Computed values

crystal & symmetry & functional & remark & formation enthalpy [eV atom⁻¹] \\
\hline
Co$_5$Si$_3$ & Cmmm & DFT (PBEsol) & - & -0.6 \\
Ba$_2$C$_2$I & C2/c & hybrid DFT (HSE06) & doubtful: it includes the strain energy of another functional's geometry & -0.7 \\
PdCuTi & P6/mmm & TM & doubtful: it includes the strain energy of another functional's geometry & -0.2 \\
PbHg$_2$SiAs$_4$ & I-42m & hybrid DFT (HSE06) & doubtful: it includes the strain energy of another functional's geometry & 0.0 \\
Ga2InB3N6 & P-62m & DFT (LDA) & doubtful: it includes the strain energy of another functional's geometry & 0.5 \\
AlPbMn$_2$ & P4/mmm & DFT (LDA) & doubtful: it includes the strain energy of another functional's geometry & 0.3 \\
AlGa$_4$BN$_4$Sb$_2$ & Cm & DFT (r2SCAN) & - & -0.1 \\
SnGeSe2 & C2 & SCAN & doubtful: it includes the strain energy of another functional's geometry & -0.3 \\
AgAuTi$_2$ & I4/mmm & SCAN+rVV10 & doubtful: it includes the strain energy of another functional's geometry & -0.3 \\
Co4MgIn3 & P4/mmm & DFT (PBEsol) & - & 0.1 \\
In2HfZrF10 & Cm & DFT (r2SCAN) & doubtful: it includes the strain energy of another functional's geometry & -3.4 \\
Bi$_2$GaZr$_2$Hf$_4$ & Amm2 & DFT (r2SCAN) & - & -0.4 \\